Calculated properties

r²SCAN run on MgRu2O6 [P42/mnm], neutral O vacancy finished: change of the net moment by a vacancy = 2 μB
r²SCAN run on orthorhombic ErSi [No. 62], (001) slab finished: work function = 3.32 eV
r²SCAN run on SrZnSnSe4 [Fdd2] finished: magnetic moment = 0.00 μB/atom
r²SCAN run on tetragonal LiY(SO₄)₂ [No. 82] finished: magnetic moment = 0.00 μB/atom
r²SCAN run on rhombohedral Bi₃AsTe₆ [No. 160] finished: volume = 34.6 Å³/atom
r²SCAN run on orthorhombic BaAl₂Si₂ [No. 62] finished: magnetic moment = 0.00 μB/atom
r²SCAN run on tetragonal Ba₁₁In₆O₃ [No. 140] finished: volume = 33.6 Å³/atom
r²SCAN run on cubic Ti₃AlC₄ [No. 221], dilute-limit Zr incorporation finished: heat of solution of Zr = -3.11 eV, heat of solution of Zr at saturation = -0.95 eV, change of volume by one atom of Zr = 7.2 Å³